{"formula": "Ta2TiWCo8", "sg": "P-4m2", "case": "pressurized to 2 GPa", "xc": "LDA", "calculated energy band gap [eV]": 0.0}
{"formula": "CdHgZn2Se4", "sg": "Pm", "xc": "CAM-B3LYP", "calculated energy band gap [eV]": 3.8}